First-principles data

orthorhombic Al1 Ga1 S1 Se2 (Pmm2), (2,2) superlattice; r²SCAN; hole conductivity effective mass (directional harmonic mean) 0.514 m₀; median ħω of optical transitions 6.415 eV
rhombohedral Cd1 S3 Se3 Zn5 (R3), (2,2) superlattice; LDA; hole conductivity effective mass (directional harmonic mean) 0.318 m₀
ScInN2 (Cmmm), 1 + 1 superlattice; LDA (remark: doubtful); hole conductivity effective mass (directional harmonic mean) 1.647 m₀
orthorhombic Cu1 Li1 P2 Sr2 (Pmm2), (1,1) superlattice; HSE; hole conductivity effective mass (directional harmonic mean) 0.365 m₀; VRH shear modulus G 38.86 GPa; polycrystalline Young's modulus (Hill) 94.29 GPa; Poisson's ratio (Voigt–Reuss–Hill average) 0.213; isotropic aggregate V_P 5.204 km/s; S-wave velocity of the polycrystalline material 3.141 km/s
BiNbO4 (P2/c); r²SCAN; hole conductivity effective mass (directional harmonic mean) 0.891 m₀
tetragonal Ga2 Mg1 Se4 (P-42m); TM (remark: doubtful); hole conductivity effective mass (directional harmonic mean) 0.857 m₀
monoclinic Bi1 Cs2 Sb1 Te4 (Pm), (2,2) superlattice; HSE; hole conductivity effective mass (directional harmonic mean) 1.212 m₀
cubic Al1 Nb1 O4 (Fd-3m); r²SCAN; hole conductivity effective mass (directional harmonic mean) 1.727 m₀